Simulation summary

| formula | space group | case | method | remark | result |
|---|---|---|---|---|---|
| (110)-oriented Al7Ti3 surface | C2/m | 11.2-Å-thick slab | HSE06 hybrid DFT | - | DOS near EF (about ±0.2 eV) 0.336 states/eV per atom |
| Bi3Pd2Sr2 | - | slab model of the (100) surface, around 11 Å in thickness, indices relative to the ordered structure's axes, outermost Bi exchanged for Sb | vdW-DF-cx | - | DOS near EF (about ±0.2 eV) 0.311 states/eV per atom |
| (11-20)-oriented hcp Au surface | - | 7.1-Å-thick slab | r2SCAN meta-GGA | doubtful | DOS near EF (about ±0.2 eV) 0.264 states/eV per atom |
| (11-20)-oriented InHf4C2Sb surface | P-6m2 | 5.0-Å-thick slab | DFT (PBEsol) | - | DOS near EF (about ±0.2 eV) 0.604 states/eV per atom |
| Pt2Ag | P-3m1 | - | DFT (PBEsol) | - | DOS near EF (about ±0.2 eV) 1.025 states/eV per atom; average electron speed at the Fermi level 4.484 10⁵ m/s |
| HfScN2 | P4/mmm | - | optB86b-vdW | - | DOS near EF (about ±0.2 eV) 0.214 states/eV per atom; average electron speed at the Fermi level 9.037 10⁵ m/s |
| (0001)-oriented WV4 surface | R-3m | 13.0-Å-thick slab | r²SCAN+SOC | - | DOS near EF (about ±0.2 eV) 1.443 states/eV per atom |
| BaAu3Ge | I4mm | - | AM05 | - | DOS near EF (about ±0.2 eV) 0.421 states/eV per atom |
| (110)-oriented Au5Ta surface | P4/mmm | 8.2-Å-thick slab | r2SCAN meta-GGA | - | DOS near EF (about ±0.2 eV) 0.532 states/eV per atom |
| (100)-oriented TaYGe surface | P4/nmm | 8.0-Å-thick slab | r2SCAN meta-GGA | - | DOS near EF (about ±0.2 eV) 0.702 states/eV per atom |
| Ir3FeRu | - | slab model of the (001) surface, around 10 Å in thickness, indices relative to the ordered structure's axes, outermost Ir exchanged for Co | DFT (PBEsol) | - | DOS near EF (about ±0.2 eV) 1.423 states/eV per atom; spin polarization near the Fermi level -3.50 %; maximum local spin moment 1.875 μ_B |
| Bi3La | I4/mmm | - | DFT-LDA | - | DOS near EF (about ±0.2 eV) 0.722 states/eV per atom; average electron speed at the Fermi level 6.594 10⁵ m/s |
| (110)-oriented Zn2PtZr surface | F-43m | 6.7-Å-thick slab | HSE06 hybrid DFT | - | DOS near EF (about ±0.2 eV) 0.575 states/eV per atom |
| Sn2Au2Pd | C2/c | - | r2SCAN meta-GGA | doubtful | DOS near EF (about ±0.2 eV) 0.337 states/eV per atom |
| (10-11)-oriented Pt3Ru2 surface | R-3m | 9.4-Å-thick slab | DFT (PBEsol) | - | DOS near EF (about ±0.2 eV) 1.312 states/eV per atom |
| HfTiZnGa | I-4m2 | (100) surface, 8.2 Å film | TM | - | DOS near EF (about ±0.2 eV) 1.074 states/eV per atom |